First-principles data

α-cristobalite SiO2(101) with a single-silanol density of 4.9 nm⁻², band of the bend of OH bonded to In and Si (one mode per cell) at the reacting site before the step In-O-H* + HfCl4 → In-O-HfCl3* + HCl (earlier: InMe3 binds at O-H and loses Me as CH4, then H2O replaces the grafted group's Me with OH, releasing CH4 (twice)), cell covering 1.6 square nanometres
functional: rev-vdW-DF2
remark: such values missed their lab check in r2SCAN+rVV10
vibrational frequency in the harmonic approximation: 1113 cm-1